Calculated properties

the gas-phase ligand exchange NbH2Cl3 + SiH4 → NbH3Cl2 + SiH3Cl | transition-state theory with Eckart tunneling on ωB97M-V//ωB97X-D3(BJ) (remark: not checked against measurements; a lower saddle may exist) | log10 of the per-collision reaction probability at 100 °C in the high-pressure limit -15.5 | log10 of the per-collision reaction probability at 200 °C in the high-pressure limit -13.3 | log10 of the per-collision reaction probability at 300 °C in the high-pressure limit -11.8 | log10 of the per-collision reaction probability at 400 °C in the high-pressure limit -10.7
the gas-phase insertion Ti(CH3)Cl3 + SiF2 → Ti(SiF2CH3)Cl3 | transition-state theory with Eckart tunneling on ωB97M-V//ωB97X-D3(BJ) (remark: this method missed its lab check on rates; may be far slower at low pressure) | log10 of the per-collision reaction probability at 100 °C in the high-pressure limit -6.4 | log10 of the per-collision reaction probability at 200 °C in the high-pressure limit -6.1 | log10 of the per-collision reaction probability at 300 °C in the high-pressure limit -5.9 | log10 of the per-collision reaction probability at 400 °C in the high-pressure limit -5.8
the gas-phase ligand exchange Mo(CH2CHCH2)4 + Al(CH3)3 → Mo(CH2CHCH2)3(CH3) + Al(CH2CHCH2)(CH3)2 | transition-state theory with Eckart tunneling on ωB97M-V//ωB97X-D3(BJ) (remark: not checked against measurements; part of the path wasn't followed, so the barrier may be higher) | log10 of the per-collision reaction probability at 100 °C in the high-pressure limit -17.7 | log10 of the per-collision reaction probability at 200 °C in the high-pressure limit -15.1 | log10 of the per-collision reaction probability at 300 °C in the high-pressure limit -13.3 | log10 of the per-collision reaction probability at 400 °C in the high-pressure limit -12.0
protonolysis channel of the gas-phase Al(CH3)2Cl + (CH3)3CNH2 reaction leading to Al((CH3)3CNH)(CH3)Cl + CH4 | transition-state theory with Eckart tunneling on ωB97M-V//ωB97X-D3(BJ) (remark: this method missed its lab check on rates) | log10 of the per-collision reaction probability at 100 °C in the high-pressure limit -7.9 | log10 of the per-collision reaction probability at 200 °C in the high-pressure limit -7.6 | log10 of the per-collision reaction probability at 300 °C in the high-pressure limit -7.4 | log10 of the per-collision reaction probability at 400 °C in the high-pressure limit -7.2
reaction of Ta(CH3O)2(NH2)3 with NH3 to form Ta(CH3O)(NH2)4 and CH3OH in the gas phase | transition-state theory with Eckart tunneling on ωB97M-V//ωB97X-D3(BJ) (remark: this method missed its lab check on rates) | log10 of the per-collision reaction probability at 100 °C in the high-pressure limit -12.3 | log10 of the per-collision reaction probability at 200 °C in the high-pressure limit -10.8 | log10 of the per-collision reaction probability at 300 °C in the high-pressure limit -9.8 | log10 of the per-collision reaction probability at 400 °C in the high-pressure limit -9.0
protonolysis channel of the gas-phase NbCl5 + CH3C(O)OH reaction leading to Nb(CH3C(O)O)Cl4 + HCl | transition-state theory with Eckart tunneling on ωB97M-V//ωB97X-D3(BJ) (remark: this method missed its lab check on rates; overstated, as the saddle lies below the reactants) | log10 of the per-collision reaction probability at 100 °C in the high-pressure limit -3.5 | log10 of the per-collision reaction probability at 200 °C in the high-pressure limit -3.8 | log10 of the per-collision reaction probability at 300 °C in the high-pressure limit -3.9 | log10 of the per-collision reaction probability at 400 °C in the high-pressure limit -3.9
the gas-phase ligand exchange MoH2(EtCp)2 + Zn(C2H5)2 → MoH(C2H5)(EtCp)2 + ZnH(C2H5) | transition-state theory with Eckart tunneling on ωB97M-V//ωB97X-D3(BJ) (remark: not checked against measurements) | log10 of the per-collision reaction probability at 100 °C in the high-pressure limit -33.4 | log10 of the per-collision reaction probability at 200 °C in the high-pressure limit -27.8 | log10 of the per-collision reaction probability at 300 °C in the high-pressure limit -24.2 | log10 of the per-collision reaction probability at 400 °C in the high-pressure limit -21.6
reaction of Al(CH3)ClI with HI to form AlClI2 and CH4 in the gas phase | transition-state theory with Eckart tunneling on ωB97M-V//ωB97X-D3(BJ) (remark: this method missed its lab check on rates) | log10 of the per-collision reaction probability at 100 °C in the high-pressure limit -8.8 | log10 of the per-collision reaction probability at 200 °C in the high-pressure limit -7.9 | log10 of the per-collision reaction probability at 300 °C in the high-pressure limit -7.3 | log10 of the per-collision reaction probability at 400 °C in the high-pressure limit -6.9
gas-phase SiHCl3 activation by Pt(CH3)2 through oxidative addition to yield PtH(SiCl3)(CH3)2 | transition-state theory with Eckart tunneling on ωB97M-V//ωB97X-D3(BJ) (remark: this method missed its lab check on rates; in ωB97M-V at 300 °C it's limited by collisions, so only an upper bound; overstated, as the saddle lies below the reactants; may be far slower at low pressure) | log10 of the per-collision reaction probability at 100 °C in the high-pressure limit 0.0 | log10 of the per-collision reaction probability at 200 °C in the high-pressure limit 0.0 | log10 of the per-collision reaction probability at 300 °C in the high-pressure limit 0.0 | log10 of the per-collision reaction probability at 400 °C in the high-pressure limit 0.0
the gas-phase ligand exchange SnH3Cl + AlH3 → SnH4 + AlH2Cl | transition-state theory with Eckart tunneling on ωB97M-V//ωB97X-D3(BJ) (remark: not checked against measurements; overstated, as the saddle lies below the reactants) | log10 of the per-collision reaction probability at 100 °C in the high-pressure limit 0.0 | log10 of the per-collision reaction probability at 200 °C in the high-pressure limit -0.2 | log10 of the per-collision reaction probability at 300 °C in the high-pressure limit -0.5 | log10 of the per-collision reaction probability at 400 °C in the high-pressure limit -0.9
Sn(CH3)4 + OH → Sn(CH2)(CH3)3 + H2O (abstraction, gas phase) | transition-state theory with Eckart tunneling on ωB97M-V//ωB97X-D3(BJ) | log10 of the per-collision reaction probability at 100 °C in the high-pressure limit -2.9 | log10 of the per-collision reaction probability at 200 °C in the high-pressure limit -2.9 | log10 of the per-collision reaction probability at 300 °C in the high-pressure limit -2.8 | log10 of the per-collision reaction probability at 400 °C in the high-pressure limit -2.8